PET-MAD-S 1.6 (machine-learned potential) predicts that Zr$_{3}$TiNb$_{2}$Ge$_{4}$ [Amm2] has a volume of 18.0 Å³ per atom. r2SCAN+rVV10 predicts that MoRuAl [P-6m2] has a density of states within about 0.2 eV of the Fermi level of 0.627 states/eV per atom and a mean Fermi velocity of 5.085 10⁵ m/s. HSEsol predicts that YAu$_{2}$Sn$_{2}$ [P4/nmm] has a density of states within about 0.2 eV of the Fermi level of 0.238 states/eV per atom. MACE-MPA-0 (machine-learned potential) gives Na2CdSnSe4 [I-4] (remark: doubtful: it relaxed to a cell whose proportions differ from the given one's by over 8%) an elastic Debye temperature of 146.5 K.